DFT results

compound	system	functional	remark	binding energy relative to the free atom (positive = bound) [eV]
single Al adatom on α-cristobalite SiO2(101) with 4.9 F per nm²	without surface reaction	rev-vdW-DF2	the same calculation in r2SCAN+rVV10 missed its lab check	0.25
individual Mo adatom on the (110) face of molybdenum	without surface reaction	r2SCAN+rVV10	this method missed its lab check	4.85
a single Ti adatom on monolayer WS2	unreacted with the surface	r2SCAN+rVV10	this method missed its lab check	1.86
individual Au atom on an uncovered TiC(100) substrate	without surface reaction	r2SCAN+rVV10	this method missed its lab check	2.44
lone palladium adatom on otherwise adsorbate-free β-Mo2N(001)	without surface reaction	DFT-PBEsol	the same calculation in r2SCAN+rVV10 missed its lab check	4.47
individual Ti atom on an uncovered TaC(100) substrate	without surface reaction	DFT-PBEsol	the same calculation in r2SCAN+rVV10 missed its lab check	4.33
individual gold atom on otherwise adsorbate-free germanium (100) with rows of buckled dimers forming a p(2×2) structure	without surface reaction	r2SCAN+rVV10	this method missed its lab check; may include a change of the surface itself	3.13
single Cu adatom on Si(100)-(2×1), with one NH2 and one H on each dimer, and every NH2 on the same side of the row	without surface reaction	HSE06+D3(BJ)//r2SCAN+rVV10	the same calculation in r2SCAN+rVV10 missed its lab check; an atom lies within the surface	1.79
single Ti atom adsorbed on the bare (001) surface of W2N in the tetragonal β-Mo2N structure	without surface reaction	DFT-PBEsol	the same calculation in r2SCAN+rVV10 missed its lab check; the surface is metastable, as it has a lower form	5.48
individual Al atom on an uncovered ZrN(100) substrate	without surface reaction	RPBE	the same calculation in r2SCAN+rVV10 missed its lab check	2.69
single Ta atom adsorbed on monolayer 1T-HfS2	without surface reaction	rev-vdW-DF2	the same calculation in r2SCAN+rVV10 missed its lab check	5.47
single Mo adatom on bare rutile TiO2(110)	without surface reaction	r2SCAN+rVV10	this method missed its lab check; depends on the slab's thickness	2.43
single Ag adatom on bare wurtzite ZnO(10-10)	without surface reaction	DFT-PBEsol	the same calculation in r2SCAN+rVV10 missed its lab check	1.19
individual Ti atom on an uncovered GaAs(110) substrate	including reactions with the surface	rev-vdW-DF2	the same calculation in r2SCAN+rVV10 missed its lab check; it reacts with the surface, and a lower structure may well be missing	4.03
single Rh adatom on hydroxylated α-Al2O3(0001), with 15.3 bridging OH per nm²	without surface reaction	rev-vdW-DF2	the same calculation in r2SCAN+rVV10 missed its lab check	1.37
a single Ir adatom on Si0.5Ge0.5(100)-(2×1), with one H on each dimer atom	including any reaction with the surface	HSE06+D3(BJ)//r2SCAN+rVV10	the same calculation in r2SCAN+rVV10 missed its lab check; it reacts with the surface, and a lower structure may well be missing	5.24
individual Mn atom on an uncovered AlN(10-10) substrate	without surface reaction	rev-vdW-DF2	the same calculation in r2SCAN+rVV10 missed its lab check	2.10
a single Rh adatom on monolayer MoTe2	unreacted with the surface	HSE06+D3(BJ)//r2SCAN+rVV10	the same calculation in r2SCAN+rVV10 missed its lab check	2.88
one Au adatom on bare c-TaN(100) (distorted)	without surface reaction	RPBE	the same calculation in r2SCAN+rVV10 missed its lab check; a soft, vacancy-free slab, unlike the real crystal	2.34
Ru monomer on monolayer MoSe2	without surface reaction	HSE06+D3(BJ)//r2SCAN+rVV10	the same calculation in r2SCAN+rVV10 missed its lab check	2.38
one adsorbed Bi atom on an Cu(100) substrate	without surface reaction	RPBE	the same calculation in r2SCAN+rVV10 missed its lab check	2.67
one adsorbed In atom on an Al(111) substrate	without surface reaction	DFT-PBEsol	the same calculation in r2SCAN+rVV10 missed its lab check	2.51
lone ruthenium adatom on otherwise adsorbate-free β-Si3N4(0001)	without surface reaction	HSE06+D3(BJ)//r2SCAN+rVV10	the same calculation in r2SCAN+rVV10 missed its lab check; the surface is metastable, as it has a lower form	5.10
a single Ta adatom on monolayer WSe2	unreacted with the surface	r2SCAN+rVV10	this method missed its lab check; rests on an intact structure that is metastable against reacting with the surface	1.98
a single Al adatom on bare MgO(100)	unreacted with the surface	r2SCAN+rVV10	this method missed its lab check	1.47
Ti monomer on monolayer MoS2	without surface reaction	HSE06+D3(BJ)//r2SCAN+rVV10	the same calculation in r2SCAN+rVV10 missed its lab check	2.41
single Ru adatom on Ru(0001), with a full layer of H in fcc hollows	including reactions with the surface	RPBE	the same calculation in r2SCAN+rVV10 missed its lab check; it reacts with the surface, and a lower structure may well be missing	3.35
one adsorbed Ir atom on an W(110) substrate	without surface reaction	r2SCAN+rVV10	this method missed its lab check	7.76
single Au adatom on the bare W termination of WC(0001)	without surface reaction	r2SCAN+rVV10	this method missed its lab check	4.15
one adsorbed Co atom on an Pt(111) substrate	without surface reaction	r2SCAN+rVV10	this method missed its lab check; includes a change of the slab's own moment; the program warned about an electronic state	4.15
lone iron adatom on the bare (-111) facet of monoclinic-phase HfO2	without surface reaction	DFT-PBEsol	the same calculation in r2SCAN+rVV10 missed its lab check; rests on an intact structure that is metastable against reacting with the surface	2.11
a single Ag adatom on graphene	unreacted with the surface	DFT-PBEsol	the same calculation in r2SCAN+rVV10 missed its lab check	0.10